DFT results

Within DFT (LDA), LuAu2In in Fm-3m is found to have a density of states within about 0.2 eV of the Fermi energy of 0.395 states/eV per atom and an average band velocity magnitude at EF of 8.870 10⁵ m/s.
Within WC, cubic rhenium trioxide (at 6 GPa) is found to have a density of states within about 0.2 eV of the Fermi energy of 0.205 states/eV per atom and an average band velocity magnitude at EF of 9.172 10⁵ m/s.